First-principles data

formula  space group  method  result
SrCu6Sn6  Immm  DFT-r2SCAN  principal component of the electric field gradient at the strontium site -1.03 ×10²¹ V/m²; η of the EFG at Sr 0.74; unsigned quadrupole coupling constant (QCC) of Sr 7.61 MHz; highest zero-field quadrupole resonance frequency of the Sr nuclei 1.21 MHz
GaSrSiH  P3m1  DFT-r2SCAN  splitting of the top two valence bands 0.12 eV
PuAcYO6  P-31c  DFT-HSE06  calculated band gap 2.6 eV
La4P3S  Cmmm  r²SCAN+rVV10  calculated band gap 0.0 eV
Mo2FeTlO8  Pnma  DFT-HSE06  maximum absolute local magnetic moment on Fe (atomic-sphere integration) 4.07 μB
PtIrFe6  P4/mmm  DFT-r2SCAN  electron occupation of the 3d subshell per iron atom 6.7; Fe 3d-band center vs. EF (occupied states) -2.98 eV; electron occupation of the 5d subshell per iridium atom 8.1; Ir 5d-band center vs. EF (occupied states) -3.61 eV; electron occupation of the 5d subshell per platinum atom 9.0; Pt 5d-band center vs. EF (occupied states) -4.50 eV
VLi2F5  C2/c  r²SCAN+U shifted to the HSE06 gap  static refractive index n(0) 1.48; high-frequency dielectric constant ε∞ 2.20; index of refraction at 589 nm 1.49; birefringence in the long-wavelength limit 0.053; birefringence value (Δn) at λ = 589 nm 0.056; Abbe coefficient 70
CoLa3  Cmcm  DFT-r2SCAN  electron occupation of the 5d subshell per lanthanum atom 2.3; La 5d-band center vs. EF (occupied states) -1.36 eV; electron occupation of the 4f subshell per lanthanum atom 0.2; La 4f-band center vs. EF (occupied states) -1.13 eV; electron occupation of the 3d subshell per cobalt atom 7.9; Co 3d-band center vs. EF (occupied states) -1.54 eV
MgCe2N2Se2  C2/m  DFT-r2SCAN  electron mass 20° off the [101] direction 13 m_0; electron mass parallel to the b-axis 34 m_0; electron mass 11° off the [10−1] direction 43 m_0
OsNiAc2O8  P-1  r²SCAN+U  E_hull 77 meV atom⁻¹; crystal density 8.23 g/cm3; formation energy with SOC -2.219 eV per atom
Rh6Sr2As5  I4/mmm  DFT-r2SCAN  ⟨V_Bader⟩(Sr) 19.0 Å³; ⟨V_Bader⟩(Rh) 17.7 Å³; ⟨V_Bader⟩(As) 20.2 Å³
TiPbO3  C2/m  r²SCAN+rVV10  electron effective mass m* 5.80 m_0
VMgP4O12  C2/c  r²SCAN+U  total magnetic moment per atom 0.2 μB per atom
MoLiNaF6  C2/c  r²SCAN+U shifted to the HSE06 gap  n (λ = 589 nm, E at 33° to c) 1.51; RI at 589 nm (vibration direction 33° from a) 1.56; nb(589 nm) 1.57
AlEu  Pmmn  DFT-r2SCAN  Eu 5d partial density of states at the Fermi level per eV per Eu atom 0.50; Eu 4f partial density of states at the Fermi level per eV per Eu atom 0.55; Al 3p partial density of states at the Fermi level per eV per Al atom 0.32
C9H11ClN4  P-1  r²SCAN+rVV10  splitting of the top two valence bands 0.00 eV